[r²SCAN+U] ZnMnTeO6 (P-31c): B/G ratio = 2.27, P-wave velocity VP = 6.36 km/s, shear-wave speed cs = 3.35 km/s, average sound velocity = 3.75 km/s, θD = 506 K, amorphous limit of the lattice thermal conductivity = 1.5 W/(m·K)